When Zn2Si2As3P (C2) is calculated with r2SCAN meta-GGA, the calculated band gap E_g is 1.42 eV.
We ran r2SCAN meta-GGA on Ba2La2Se5 (Cmce, orthorhombic) and found that its average volume per atom is 30.7 A^3/atom.
When Y4Ti3O12 (R-3, rhombohedral) is calculated with r2SCAN meta-GGA, the formation energy from the elements is -3.63 eV/atom.
We ran r2SCAN meta-GGA on the (310) surface of TiTaN (Cmmm) and found that its γ_surf is 2.50 J/m^2.
When the (013) surface of SrAg2In2 (Pnma) is calculated with r2SCAN meta-GGA, the γ_surf is 0.74 J/m^2.
We ran r2SCAN meta-GGA on Pb3P4O13 (P-1, triclinic) and found that its self-trapped electron level depth is 2.12 eV and its stabilization energy due to electron self-trapping is 0.72 eV.
When Pt7Cd(110) surface (Fm-3m, cubic) is calculated with r2SCAN meta-GGA, the γ_surf is 1.70 J/m^2.
When Mn2Fe3Ga3 (C2/m, monoclinic) is calculated with r2SCAN meta-GGA (remark: 57% if the elements aren't told apart), the Wulff area fraction of the main facet family is 31 %.
When Zr2AlN (P63/mmc) (compare: mixture) is calculated with BEEF-vdW against the same mixture relaxed again, the ΔE vs. competing-phase mixture (BEEF-vdW) is 40 meV/atom.
When PmSe (Fm-3m, cubic) is calculated with r2SCAN meta-GGA, the average volume per atom is 26.0 A^3/atom.
When HfTi3C4 (Pm-3m) is calculated with GGA-PBEsol, the average volume per atom is 10.5 A^3/atom.
When Y15ScMo16O48(22-1) surface (Cm, monoclinic) is calculated with r²SCAN+U, the γ_surf is 1.61 J/m^2.
We ran G0W0@HSE06 with spin-orbit coupling on AgCuZnSnTe4 (I-4, tetragonal) (start: HSE06) and found that its class margin from G₀W₀ quasiparticle energies is 0.29 eV and its signed inversion gap at the G0W0 level (negative when bands are inverted) is 0.29 eV.
When TaMnIr2 (Fm-3m, cubic) is calculated with r2SCAN meta-GGA, the total magnetic moment per atom is 1.41 μ_B/atom.
When interstitial S (S_{i}) in Y4HfN5 (I4/m, tetragonal) is calculated with r2SCAN meta-GGA (remark: with one N atom pushed out of its site, with the framework broken), the binding energy of a single interstitial S atom is -3.67 eV.
When GaCr(BO3)2 (R-3) is calculated with r2SCAN meta-GGA, the bulk modulus B_0 is 215 GPa.